Task: estimate the r²SCAN result for Fe5CoNi2 [P2/m] (far pair).
Answer: closest separation of the Co atom pair 4.011 Å

Task: estimate the r²SCAN result for Hf6Zn5CoN2 [Cm] (close pair).
Answer: closest separation of the Co atom pair 2.588 Å